First-principles data

1. Zr3AuC (Cmcm): hybrid DFT (HSE06) density of electronic states g(E) within roughly 0.2 eV on either side of the Fermi level 0.427 states/eV per atom